Calculations on the F_N defect near the Al<sub>2</sub>O<sub>3</sub>-on-GaN(0001) interface (distance from interface 1 0.4 Å, within GaN, (0001) Ga-face in contact with Al<sub>2</sub>O<sub>3</sub>) with TASK (remark: one site in one model; a metastable level in HSE06; includes a wider rearrangement of the stack; the same calculation in HSE06 missed its lab check) yield a transition level above valence band of GaN (+1/0) of 1.37 eV and a transition level above valence band of GaN (-1/-2) of 2.63 eV.